Computed values

compound & space group & functional & result \\
\hline
Cu2MgSnTe4 & I-42m, #121 & Boltzmann equation in r2SCAN & off-diagonal fraction κOD/κL at 300 K (BTE, r2SCAN) 1.19 %; r2SCAN Boltzmann-transport lattice thermal conductivity anisotropy (highest/lowest direction) at 300 K 1.21; lowest principal lattice thermal conductivity at 300 K from the phonon Boltzmann equation with r2SCAN force constants 5.32 W m⁻¹ K⁻¹; mean phonon Γ/ω at 300 K (r2SCAN BTE) 1.57 %; orientationally averaged κ_lat at 300 K from r2SCAN 6.07 W m⁻¹ K⁻¹ \\
Ba2GaGeP & P21/m, #11 & Boltzmann equation in r2SCAN & off-diagonal fraction κOD/κL at 300 K (BTE, r2SCAN) 4.20 %; r2SCAN Boltzmann-transport lattice thermal conductivity anisotropy (highest/lowest direction) at 300 K 3.01; lowest principal lattice thermal conductivity at 300 K from the phonon Boltzmann equation with r2SCAN force constants 1.12 W m⁻¹ K⁻¹; mean phonon Γ/ω at 300 K (r2SCAN BTE) 1.67 %; orientation-averaged phonon thermal conductivity at 300 K from r²SCAN Boltzmann transport calculations 1.96 W m⁻¹ K⁻¹ \\
ordered Sc0.25Al0.75N & Cm, #8 & Boltzmann equation in r2SCAN & off-diagonal fraction κOD/κL at 300 K (BTE, r2SCAN) 0.00 %; r2SCAN Boltzmann-transport lattice thermal conductivity anisotropy (highest/lowest direction) at 300 K 1.53; lowest principal lattice thermal conductivity at 300 K from the phonon Boltzmann equation with r2SCAN force constants 70.06 W m⁻¹ K⁻¹; mean phonon Γ/ω at 300 K (r2SCAN BTE) 0.30 %; orientation-averaged phonon thermal conductivity at 300 K from r²SCAN Boltzmann transport calculations 84.56 W m⁻¹ K⁻¹; mean phonon thermal conductivity κph at 300 K and 20 nm grain size calculated with the r2SCAN functional 17.5 W m⁻¹ K⁻¹ \\
MgSO3 & R-3 & Boltzmann equation in r2SCAN & off-diagonal fraction κOD/κL at 300 K (BTE, r2SCAN) 13.02 %; r2SCAN Boltzmann-transport lattice thermal conductivity anisotropy (highest/lowest direction) at 300 K 1.29; lowest principal lattice thermal conductivity at 300 K from the phonon Boltzmann equation with r2SCAN force constants 4.00 W m⁻¹ K⁻¹; mean phonon Γ/ω at 300 K (r2SCAN BTE) 2.00 %; orientationally averaged κ_lat at 300 K from r2SCAN 4.39 W m⁻¹ K⁻¹ \\
Ga2GeSe & I-42d, #122 & Boltzmann equation in r2SCAN+rVV10 & off-diagonal fraction κOD/κL at 300 K (BTE, r2SCAN) 2.00 %; r2SCAN Boltzmann-transport lattice thermal conductivity anisotropy (highest/lowest direction) at 300 K 1.05; lowest principal lattice thermal conductivity at 300 K from the phonon Boltzmann equation with r2SCAN force constants 10.31 W m⁻¹ K⁻¹; mean phonon Γ/ω at 300 K (r2SCAN BTE) 1.10 %; r²SCAN+rVV10 κl,avg at T = 300 K 10.65 W m⁻¹ K⁻¹ \\
Zn3InAlO6 & R3m & Boltzmann equation in r2SCAN & off-diagonal fraction κOD/κL at 300 K (BTE, r2SCAN) 0.89 %; r2SCAN Boltzmann-transport lattice thermal conductivity anisotropy (highest/lowest direction) at 300 K 2.04; lowest principal lattice thermal conductivity at 300 K from the phonon Boltzmann equation with r2SCAN force constants 15.01 W m⁻¹ K⁻¹; mean phonon Γ/ω at 300 K (r2SCAN BTE) 1.02 %; orientationally averaged κ_lat at 300 K from r2SCAN 25.4 W m⁻¹ K⁻¹ \\
pyrite-type zinc diselenide & - & Boltzmann equation in r2SCAN+rVV10 & off-diagonal fraction κOD/κL at 300 K (BTE, r2SCAN) 17.68 %; r2SCAN Boltzmann-transport lattice thermal conductivity anisotropy (highest/lowest direction) at 300 K 1.00; lowest principal lattice thermal conductivity at 300 K from the phonon Boltzmann equation with r2SCAN force constants 1.67 W m⁻¹ K⁻¹; mean phonon Γ/ω at 300 K (r2SCAN BTE) 4.69 %; orientation-averaged phonon thermal conductivity at 300 K from r²SCAN Boltzmann transport calculations 1.67 W m⁻¹ K⁻¹; average lattice thermal conductivity at 300 K for a grain size of 20 nm (r2SCAN+rVV10) 1.01 W m⁻¹ K⁻¹ \\
Na5BiO5 & C2/m & Boltzmann equation in r2SCAN & off-diagonal fraction κOD/κL at 300 K (BTE, r2SCAN) 6.71 %; ratio of the largest to the smallest principal lattice thermal conductivity at 300 K calculated with r2SCAN 1.84; lowest directional κL at 300 K (r2SCAN) 3.74 W m⁻¹ K⁻¹; mean fractional phonon linewidth ⟨Γ/ω⟩ at T = 300 K from r²SCAN 2.3 %; orientation-averaged phonon thermal conductivity at 300 K from r²SCAN Boltzmann transport calculations 5.14 W m⁻¹ K⁻¹ \\